At the LDA level, Pt-site Ir in Ti2Pt2InBi (space group Fdd2, orthorhombic) (substituted fraction x = 1/8) (remark: doubtful) shows a total spin magnetic moment of the cell of 0.008 μ_B and a maximum spin magnetic moment on a single atom of 0.001 μ_B.
At the mBEEF level, Mo-site Bi (site 3 of 3) in WMo3S2Te6 (space group Pm, monoclinic) (substituted fraction x = 1/6) (remark: doubtful: it includes the strain energy of another functional's geometry) shows a ΔE_sub of 2.7 eV.